Compound & Symmetry & Functional & Density [g cm⁻³] & Energy relative to competing phases [meV per atom] & Total DOS at the Fermi energy [per eV per atom] \\
\hline
Cu$_{3}$Co$_{3}$O$_{8}$ & P$\bar{4}$m2, no. 115 & r2SCAN+U & 6.08 & 32 & 0.12 \\